Simulation summary

When LiBeSb (F-43m) (temperature: 300, grain: 50) is calculated with r²SCAN, the κL/κL,bulk for a grain size of 50 nm (r2SCAN, 300 K) is 23 %.